DFT results

At the DFT (r2SCAN) level, amorphous Si59Na24Ba17 oxide (remark: a learned potential made the glass) shows a static dielectric constant of 7.18.

According to r2SCAN with HSE06's shift, La0.6Hf0.4O1.7 glass (remark: a learned potential made the glass) has a theoretical Tauc gap of 5.23 eV and a refractive index at 633 nm of 2.056.

According to hybrid DFT (HSE06), As0.19Te0.81 glass (remark: a learned potential made the glass) has a theoretical gap without tail states of 1.21 eV.

According to r2SCAN with HSE06's shift, AlHfOxNy glass (Al:Hf = 54:46, O:N = 69:31) (remark: a learned potential made the glass) has a theoretical Tauc gap of 3.98 eV and a refractive index at 633 nm of 2.075.

According to r2SCAN+rVV10, amorphous Si10Te90 oxide (remark: a learned potential made the glass) has a density of 5.377 g/cm³, a Young's modulus of 46.3 GPa, a mean coordination of the cations of 4.08, a mean bond length of 1.934 Å and a formation energy of -1.26 eV/atom.

At the r2SCAN+rVV10 level, amorphous Zr58Hf33Al9 oxide (remark: a learned potential made the glass) shows a density of 6.652 g/cm³, a Young's modulus of 138 GPa, a mean coordination of the cations of 6.31, a mean bond length of 2.099 Å and a formation energy of -3.65 eV/atom.

At the r2SCAN with HSE06's shift level, amorphous Hf62Ta27Zr11 oxide (remark: a learned potential made the glass) shows a theoretical Tauc gap of 4.96 eV and a refractive index at 633 nm of 2.144.

According to r2SCAN+rVV10, Hf0.71Al0.24Y0.05O1.855 glass (remark: a learned potential made the glass) has a density of 8.222 g/cm³, a Young's modulus of 159 GPa, a mean coordination of the cations of 6.06, a mean bond length of 2.061 Å and a formation energy of -3.64 eV/atom.

At the r2SCAN with HSE06's shift level, amorphous N52Si48 at 2.834 g/cm³ (remark: a learned potential made the glass; this method failed a lab check: refractive index) shows a refractive index at 633 nm of 2.359.

According to r2SCAN+rVV10, Si0.8Ba0.2O1.8 glass (remark: a learned potential made the glass) has a density of 3.007 g/cm³, a Young's modulus of 55.8 GPa, a mean coordination of the cations of 4.56, a mean bond length of 1.978 Å and a formation energy of -3.05 eV/atom.

At the r2SCAN with HSE06's shift level, Al0.41Hf0.36Si0.23O1.795 glass (remark: a learned potential made the glass) shows a theoretical Tauc gap of 5.92 eV and a refractive index at 633 nm of 1.805.

According to r2SCAN with HSE06's shift, Ge0.59Ga0.41O1.795 glass (remark: a learned potential made the glass) has a refractive index at 633 nm of 1.762.

According to a learned potential, Si0.6Al0.4O1.8 glass has a density of 2.384 g/cm³, a number density of 71.23 atoms/nm³ and a mean coordination of the cations of 4.099.

At the r2SCAN+rVV10 level, Hf0.57Al0.26Zr0.17O1.87 glass (remark: a learned potential made the glass) shows a density of 7.682 g/cm³, a Young's modulus of 160 GPa, a mean coordination of the cations of 6.10, a mean bond length of 2.059 Å and a formation energy of -3.61 eV/atom.

According to DFT (r2SCAN), In0.5Zr0.26Sn0.24O1.75 glass (remark: a learned potential made the glass) has a static dielectric constant of 16.0.

At the r2SCAN+rVV10 level, amorphous Sb54Ge7Te25Se14 (remark: a learned potential made the glass) shows a density of 5.830 g/cm³, a Young's modulus of 24.5 GPa, a mean coordination of 2.82, a mean bond length of 2.813 Å and a formation energy of 0.0191 eV/atom.

At the r2SCAN with HSE06's shift level, AlMgSrOxNy glass (Al:Mg:Sr = 61:23:16, O:N = 53:47) (remark: a learned potential made the glass) shows a theoretical Tauc gap of 3.56 eV and a refractive index at 633 nm of 1.906.

According to r2SCAN+rVV10, In0.67Zn0.21Sn0.12O1.45 glass (remark: a learned potential made the glass) has a density of 6.664 g/cm³, a Young's modulus of 110 GPa, a mean coordination of the cations of 5.36, a mean bond length of 2.122 Å and a formation energy of -1.73 eV/atom.

According to DFT (r2SCAN), Si0.62B0.31Y0.07O1.81 glass (remark: a learned potential made the glass) has a static dielectric constant of 4.30.

According to r2SCAN+rVV10, amorphous Hf60Zr33Sr7 oxide (remark: a learned potential made the glass) has a density of 7.791 g/cm³, a Young's modulus of 142 GPa, a mean coordination of the cations of 6.47, a mean bond length of 2.158 Å and a formation energy of -3.69 eV/atom.

At the r2SCAN+rVV10 level, Ge0.22Te0.26Se0.52 glass (remark: a learned potential made the glass) shows a density of 4.661 g/cm³, a Young's modulus of 16.5 GPa, a mean coordination of 2.48, a mean bond length of 2.478 Å and a formation energy of -0.0947 eV/atom.

At the r2SCAN with HSE06's shift level, Al0.4Sn0.35Zn0.25O1.55 glass (remark: a learned potential made the glass) shows a refractive index at 633 nm of 1.920.

At the DFT (r2SCAN) level, SiBOxNy glass (Si:B = 79:21, O:N = 71:29) (remark: a learned potential made the glass) shows a static dielectric constant of 4.83.

At the r2SCAN with HSE06's shift level, Nb0.35Si0.07Te0.58O2.175 glass (remark: a learned potential made the glass) shows a theoretical Tauc gap of 3.67 eV and a refractive index at 633 nm of 2.147.

According to DFT (r2SCAN), amorphous Sn47Zn25Mg23In5 oxide (remark: a learned potential made the glass) has a static dielectric constant of 13.9.

At the r2SCAN+rVV10 level, Al0.52Mg0.25P0.23O1.605 glass (remark: a learned potential made the glass) shows a density of 2.918 g/cm³, a Young's modulus of 109 GPa, a mean coordination of the cations of 4.51, a mean bond length of 1.813 Å and a formation energy of -2.97 eV/atom.

According to r2SCAN+rVV10, Si0.54Zn0.34P0.12O1.72 glass (remark: a learned potential made the glass) has a density of 3.017 g/cm³, a Young's modulus of 61.4 GPa, a mean coordination of the cations of 4.00, a mean bond length of 1.733 Å and a formation energy of -2.53 eV/atom.

According to DFT (r2SCAN), Sn0.49Al0.22W0.19Zn0.1O1.98 glass (remark: a learned potential made the glass) has a static dielectric constant of 13.2.

According to DFT (r2SCAN), Al0.73Si0.16Ti0.11O1.635 glass (remark: a learned potential made the glass) has a static dielectric constant of 8.61.

At the r2SCAN with HSE06's shift level, Ge0.21Se0.79 glass (remark: a learned potential made the glass) shows a refractive index at 1550 nm of 2.457.

According to r2SCAN+rVV10, Ti0.73Al0.18Si0.09O1.91 glass (remark: a learned potential made the glass) has a density of 3.590 g/cm³, a Young's modulus of 119 GPa, a mean coordination of the cations of 5.21, a mean bond length of 1.892 Å and a formation energy of -3.23 eV/atom.

At the r2SCAN with HSE06's shift level, Ge0.11Sb0.25Te0.64 glass (remark: a learned potential made the glass) shows a refractive index at 1550 nm of 4.910.